Simulation summary

According to r2SCAN, from the Fermi surface, Zr$_{3}$W$_{3}$N in Fd$\bar{3}$m has a mean plasma frequency of 2.32 eV.

At the r2SCAN, from the Fermi surface level, trigonal SrGe$_{2}$ shows a mean plasma frequency of 1.61 eV.

At the r2SCAN, from the Fermi surface level, KBa2Bi3O9 in P-3m1 shows a mean plasma frequency of 3.68 eV.

At the r2SCAN, from the Fermi surface level, Co$_{2}$Al$_{2}$Si in P$\bar{3}$m1 shows a mean plasma frequency of 5.00 eV.

At the r2SCAN, from the Fermi surface level, NbW$_{2}$C$_{2}$ in R$\bar{3}$m shows a mean plasma frequency of 5.89 eV.

At the r2SCAN, from the Fermi surface level, MgPd$_{3}$Sn in C2/c shows a mean plasma frequency of 6.13 eV.

According to r2SCAN+rVV10, from the Fermi surface, MgAl in P4/mmm has a mean plasma frequency of 9.50 eV.

According to r2SCAN, from the Fermi surface, Ti$_{3}$Bi$_{2}$ in P4/nmm has a mean plasma frequency of 2.17 eV.